- LaNiSb (No. 194): r2SCAN meta-GGA theoretical density 7.42 g/cm^3, energy relative to competing phases 55 meV/atom, E<sub>coh</sub> 4.68 eV per atom, N(E<sub>F</sub>) 0.34 per eV per atom
- KNbO2 (P-6m2): r2SCAN meta-GGA theoretical density 5.40 g/cm^3, energy relative to competing phases 18 meV/atom, E<sub>coh</sub> 5.57 eV per atom
- Se<sub>3</sub>O<sub>4</sub> (No. 152): r2SCAN+rVV10 theoretical density 3.86 g/cm^3, energy relative to competing phases 99 meV/atom, E<sub>coh</sub> 3.33 eV per atom
- CuMo<sub>3</sub>Te<sub>4</sub> (No. 2): r2SCAN+rVV10 theoretical density 7.75 g/cm^3, energy relative to competing phases 50 meV/atom, E<sub>coh</sub> 4.22 eV per atom, N(E<sub>F</sub>) 0.40 per eV per atom
- PtSnGe (No. 4): r2SCAN meta-GGA theoretical density 10.27 g/cm^3, energy relative to competing phases 51 meV/atom, E<sub>coh</sub> 4.63 eV per atom, N(E<sub>F</sub>) 0.39 per eV per atom
- W<sub>8</sub>TcSi (No. 51): r2SCAN meta-GGA theoretical density 17.23 g/cm^3, energy relative to competing phases 49 meV/atom, E<sub>coh</sub> 7.52 eV per atom, N(E<sub>F</sub>) 0.48 per eV per atom
- Mo (No. 229): r2SCAN meta-GGA theoretical density 10.19 g/cm^3, energy relative to competing phases 2 meV/atom, E<sub>coh</sub> 5.63 eV per atom, N(E<sub>F</sub>) 0.55 per eV per atom [measured: density = 10.22 g/cm³ (at STP), cohesive energy = 157.5 kcal/mol (bcc, heat of sublimation)]
- Na<sub>3</sub>GaO(O<sub>2</sub>)<sub>2</sub> (No. 2): r2SCAN meta-GGA theoretical density 3.15 g/cm^3, energy relative to competing phases 169 meV/atom, E<sub>coh</sub> 3.55 eV per atom